DFT results

BaAlO(BO3) (space group C2/c), no spin
functional: r²SCAN
ΔE_f: -3.11 eV atom⁻¹

Y3RuO7 (space group C2221)
functional: r²SCAN
ΔE_f: -3.05 eV atom⁻¹

Ce2SeF4 (space group R-3m)
functional: r²SCAN+D4
ΔE_f: -3.95 eV atom⁻¹

CaU2O6 (space group Immm)
functional: r²SCAN
ΔE_f: -3.56 eV atom⁻¹

YCo2In (space group Pmma)
functional: r²SCAN
ΔE_f: -0.29 eV atom⁻¹

LaBiSb (space group Cmce)
functional: r²SCAN+rVV10
ΔE_f: -0.99 eV atom⁻¹

TlCuHfS3 (space group Cmcm)
functional: r²SCAN
ΔE_f: -1.18 eV atom⁻¹

Rb2Se2O5 (space group P1)
functional: HSE06+D3
ΔE_f: -1.31 eV atom⁻¹

YNi3Si2 (space group P6/mmm)
functional: r²SCAN
ΔE_f: -0.72 eV atom⁻¹

SrIn2Se4 (space group Fddd)
functional: r²SCANh
ΔE_f: -1.26 eV atom⁻¹

Hf3AlO (space group Cmcm)
functional: r²SCAN
ΔE_f: -1.31 eV atom⁻¹

TiCrMn (space group Amm2)
functional: r²SCAN
ΔE_f: -0.01 eV atom⁻¹

CaIn2O4 (space group Pnma)
functional: r²SCAN
ΔE_f: -2.27 eV atom⁻¹

CrB-type YCo
functional: r²SCAN
ΔE_f: -0.10 eV atom⁻¹

SnGe2O6 (space group C2/c)
functional: r²SCAN+rVV10
ΔE_f: -1.81 eV atom⁻¹

Sc5TiN6 (space group C2/m)
functional: r²SCAN
ΔE_f: -2.15 eV atom⁻¹

BaCdS2 (space group Pnma)
functional: r²SCAN+rVV10
ΔE_f: -1.64 eV atom⁻¹

Hg2Tl6Sb (space group P-62m)
functional: r²SCAN
ΔE_f: -0.02 eV atom⁻¹

Lu3Se2S2 (space group C2/m)
functional: r²SCAN+rVV10
ΔE_f: -2.17 eV atom⁻¹

Cd2O(OH)2 (space group P-3m1)
functional: r²SCAN+D4
ΔE_f: -1.19 eV atom⁻¹

Y3SbSe2 (space group P-3m1)
functional: r²SCAN
ΔE_f: -1.80 eV atom⁻¹

Nd6TbSe8 (space group Fm-3m)
functional: r²SCAN
ΔE_f: -2.16 eV atom⁻¹

MnIr2 (space group Immm)
functional: r²SCAN
ΔE_f: -0.23 eV atom⁻¹

AlPSe2S2 (space group C2)
functional: r²SCAN+rVV10
ΔE_f: -0.56 eV atom⁻¹